Simulation summary

## dissociation of adsorbed CCHOH into adsorbed CCHO and H on Ir(111)
rev-vdW-DF2 results
r(O···H) of the scissile bond in the transition structure: 1.35 Å
TS imaginary mode frequency with a frozen slab (absolute value): 1148 cm⁻¹
total net Bader charge of the adsorbed species in the TS geometry: -0.17 e
zero-point energy correction to the forward activation energy: -0.17 eV

## CCO adsorbed on Mo(321)
rev-vdW-DF2 results
shortest C–Mo bond length between adsorbate and surface: 2.11 Å
shortest O–Mo bond length between adsorbate and surface: 2.08 Å
C–C bond distance in the adsorbate: 1.40 Å
d_C–O of the adsorbed species: 1.37 Å

## Si–Ge hydrolysis (cluster: SiH(GeH3)(OH)-GeH3, model for: SiGe, reagent and solvent: water), in neat water with 3 additional explicit waters, direct route without adduct formation
DLPNO-CCSD(T)/CBS//B3LYP-D4 plus ωB97M-V/SMD solvation results
remark: this method missed its lab check; the change with temperature is unreliable; ωB97M-V's barriers for Ge and SiGe are far above those from measured etch rates
log10 of the Eyring rate constant per bond (s⁻¹) in pure water at 80 °C: -2.5
log10 of the Eyring rate constant per bond (s⁻¹) in pure water at 160 °C: -1.2

## junction of two fcc Rh(111) electrodes with 14.2 O atoms per nm² between them, layers listed bottom-up, with close-packed rows aligned and the two leads in twin orientation
LAK + Landauer transport results
remark: the same calculation in r2SCAN missed its lab check on sharp joins of pure metals; an idealized interface; a lower structure may exist
RA product: 0.763 fΩ m²
mean electron reflection probability: 62.8 %
Landauer conductance per unit area: 0.8234 ×10¹⁵ S/m²

## e + MnBr(CO)4 → CO + MnBr(CO)3+ + 2e (dissociative ionization, gas phase)
B2GP-PLYP-D3(BJ)//ωB97X-D3(BJ) results
remark: not checked against measurements
thermochemical threshold at 0 K: 8.96 eV

## amorphous SiO2 (4.1 OH/nm²), etch step (*O)2SiF(OH) + HF(g) + HF(g) → (*O)SiF2(OH) + *OH + HF(g) (HF breaking the Si-O back bond, with a second HF as the proton's relay), initial Si site coordination: 1 F at 1.59 Å + 3 O at 1.59/1.61/1.63 Å, A_cell = 1.45 nm²
r²SCAN+rVV10 results
remark: one patch of a glass that a learned potential made; one site of one small amorphous model; the reference surface relaxed to a lower form; the surface is metastable, as it has a lower form
length of the newly formed Si-F bond in the product: 1.58 Å
length of the newly formed O-H bond in the product: 0.96 Å

## LaNiIn (P-62m), r2SCAN structure
PBEsol + Boltzmann transport with a constant relaxation time results
remark: the same calculation in r2SCAN missed its lab check on Hall coefficients for a constant mean free path; so anisotropic that a polycrystal's value can lie far from the mean
ordinary RH at 295 K (H ∥ a, low-field limit, negative if electron-like): 3.05 ×10⁻¹⁰ m³/C
low-field ordinary Hall coefficient RH at 295 K for B ∥ c: 7.17 ×10⁻¹⁰ m³/C
ordinary ⟨RH⟩ (295 K, B → 0, orientation average): 4.42 ×10⁻¹⁰ m³/C

## clean C54-TiSi2(001), reaction MoOF4 → MoF4* + O* (with further changes of bonds), simulation cell cross-section 1.57 nm²
r²SCAN+rVV10 results
remark: other bonds change too; the slab has a lower form
net Bader charge of the reacting Ti atom at the TS: 1.56 e
net Bader charge of the reacting Si atom at the TS: -0.46 e
net Bader charge of the reacting Mo atom at the TS: 1.60 e
net Bader charge of the reacting O atom at the TS: -1.46 e

## a single Ru adatom on Cu(110) under 3% of biaxial compression
transition-state theory on RPBE with r²SCAN+rVV10's prefactor results
remark: not checked against measurements; the adatom is metastable, as it's lower once it enters or rearranges the surface; the prefactor is assumed, and may be tenfold off
site-exchange rate per path with a top-layer atom, 25 °C: 3.8e+09 s⁻¹
site-exchange rate per path with a top-layer atom, 100 °C: 1.4e+10 s⁻¹
site-exchange rate per path with a top-layer atom, 250 °C: 6.3e+10 s⁻¹

## gaseous BiI⁺, doublet, cation of: bismuth monoiodide
ωB97X-D3(BJ) results
R_Bi–I: 2.606 Å

## Bi_W in a-WN, sample mean, one value per site
RPBE on r²SCAN geometries results
remark: not checked against measurements; a learned potential made the glass
E_sub with μ_Bi and μ_W set to the bulk elements: 3.34 eV

## OH-terminated amorphous Al2O3 (7.2 OH nm⁻²), reaction O-H* + MoCl5 → O-MoCl4* + HCl at a full inhibitor layer of (dimethylamino)trimethylsilane (bound by SiMe3(NMe2) + H* → SiC3H9* + C2H7N; 2.7 per nm²), at a gas pressure of 10 Pa, in a 1.11 nm² simulation cell
transition-state theory on HSE06-D3(BJ)//r²SCAN+rVV10 results
remark: not checked against measurements; one patch of a glass that a learned potential made; the slab has a lower form; with estimated vibrations
log10(r_net / s⁻¹) per site at 250 °C, competing reactions neglected: -4.3
log10(r_net / s⁻¹) per site at 400 °C, competing reactions neglected: -3.6
log10(r_net / s⁻¹) per site at 550 °C, competing reactions neglected: -3.1

## gas-phase reaction MoOF4 + SiH4 → Mo(O)HF3 + SiH3F
PBE0-D3(BJ) results
remark: not checked against measurements
ΔH^‡ at 298 K for one step, referenced to isolated reactants: 88.8 kJ mol⁻¹
entropy change from separated reactants to the transition state of one step (298 K, 1 bar): -135 J/(mol K)

## solid In(hfac)(Me)2, molecular solid, space group I41/a, 8 f.u. per primitive cell, ordered approximation to the disordered crystal
rev-vdW-DF2 results
remark: this method missed its lab check on differences between like compounds; probably too high, as the crystal has no thermal expansion or disorder; the volume may be wrong, to judge by measurements; a free molecule has an imaginary mode
entropy change from crystal to vapour at 298 K and a pressure of 1 bar: 250 J/(mol K)

## clean TiN(100), reaction MoO2Cl2 → MoO2Cl2* (between the inhibitors) at a full inhibitor layer of aniline (bound by aniline → C6H6N* + ½ H2; 4.5 per nm²), at a gas pressure of 10 Pa, in a 1.78 nm² simulation cell
transition-state theory on optB88-vdW//r²SCAN+rVV10 results
remark: not checked against measurements; from a constrained structure, not a true saddle; its electronic state is in doubt; the top may be a constrained point on the way into the layer; with estimated vibrations
Arrhenius Ea of the reaction from the adsorbed state at 400 °C: 1.21 eV
decadic logarithm of the rate coefficient in s⁻¹ for reaction out of the adsorbed state at 400 °C: 3.1

## hexagonal SiC (P63mc, No. 186), shear displacement of 1/3[2-1-10] across the (0001) slip plane, 4H stacking, shuffle set, equibiaxially compressed by 2% in the plane
PBEsol on r²SCAN geometries results
remark: not checked against measurements
unstable stacking fault energy γ_usf with relaxation only normal to the slip plane: 3804 mJ/m²